YCo(BO3)2 (C2) / r²SCAN+U / formation energy per atom -2.59 eV per atom
WCu₃Se₅ (P1̄, #2) / r²SCAN+rVV10 / average volume per atom 20.2 Å³/atom
SnLa₃ (Pm3̄n, #223) / r2SCAN / theoretical density 6.58 g/cm^3 / E_compound − E_competing phases 88 meV atom⁻¹ / cohesive energy 4.22 eV per atom / total DOS at the Fermi energy 0.79 per eV per atom
MoTi₃N₅ (P2₁/m, #11) / r2SCAN / average volume per atom 9.9 Å³/atom